Calculated properties

| Formula | Space group | Functional | Bulk modulus K [GPa] |
|---|---|---|---|
| Cu1 Hf2 Zn3 | Pmm2, No. 25 | r2SCAN meta-GGA | 126 |